DFT results

HSE06 with spin–orbit coupling predicts that positive charge carriers (holes) in beta-tin(II) tetraborate has a S at carrier concentration 1e+18 cm⁻³ and T = 900 K of 732 μV K⁻¹, a S at carrier concentration 1e+19 cm⁻³ and T = 900 K of 534 μV K⁻¹, a S at carrier concentration 1e+20 cm⁻³ and T = 900 K of 339 μV K⁻¹ and a S at carrier concentration 1e+21 cm⁻³ and T = 900 K of 167 μV K⁻¹.